First-principles data

r2SCAN on HSE06 geometries gives B on Si's site next to Ga on Si's site in diamond cubic Si (Fd-3m) (charge -1, spin 1/2, about C3v symmetry, nucleus: Si with 4 Si at 2.36 to 2.40 Å, 3.63 Å from the atom with the most spin, mean of 3 alike) (remark: probably depends on the cell's size) a Voronoi spin population of the atom of 0.038 electrons.

PBEsol on HSE06 geometries predicts that a Ti interstitial (Ti_i) in 4H-SiC (4H polytype, charge 0, spin 1, about Cs symmetry, nucleus: Si with 4 C at 1.79 to 1.99 Å and 1 Ti at 2.22 Å, 2.22 Å from the atom with the most spin, mean of 2 alike) (remark: the ground state is unsure) has a Voronoi spin population of the atom of 0.058 electrons.

r2SCAN on HSE06 geometries gives the Hf vacancy neighboring a H interstitial (V_Hf–H_i) in tetragonal HfSiO4 (I41/amd) (charge 0, spin 1/2, about C1 symmetry, nucleus: Hf with 8 O at 2.11 to 2.26 Å, 4.59 Å from the atom with the most spin) (remark: this charge is never the stable one) a Voronoi spin population of the atom of -0.001 electrons.

r2SCAN on HSE06 geometries gives Si on the N site neighboring the N vacancy (Si_N–V_N) in beta-Si3N4 (charge -1, spin 1/2, on the N site with 3 Si at a mean 1.74 Å and the N site with 3 Si at a mean 1.74 Å, about C1 symmetry, nucleus: Si with 3 Si at 2.17 to 2.21 Å, part of the defect, 2.54 Å from the atom with the most spin) (remark: this charge is never the stable one) a Voronoi spin population of the atom of 0.088 electrons.

PBEsol on HSE06 geometries gives a Nb substitutional on Hf (Nb_Hf) in m-HfO2 (charge -1, spin 1, about C1 symmetry, nucleus: Hf with 7 O at 2.05 to 2.26 Å, 3.39 Å from the atom with the most spin) a Voronoi spin population of the atom of 0.021 electrons.

DD-PBE0 on HSE06 geometries gives a vacancy of O next to a vacancy of O in Si2N2O (Cmc21) (charge -1, spin 1/2, about Cs symmetry, nucleus: Si with 3 N at 1.76 to 1.83 Å and 1 Si at 2.44 Å, with the most spin, mean of 2 alike) a Voronoi spin population of the atom of 0.171 electrons.

r2SCAN on HSE06 geometries predicts that a C interstitial (C_i) in low quartz (SiO2) (charge -1, spin 1/2, about C1 symmetry, nucleus: Si with 3 O at 1.62 to 1.63 Å and 1 C at 1.81 Å, 1.81 Å from the atom with the most spin, mean of 2 alike) has a Voronoi spin population of the atom of 0.032 electrons.